DFT results

Crystal & Symmetry & Functional & Calculated energy band gap [eV] \\
\hline
Rb$_2$Ge$_2$SiO$_7$ & Cc, no. 9 & r2SCAN+rVV10 & 3.58 \\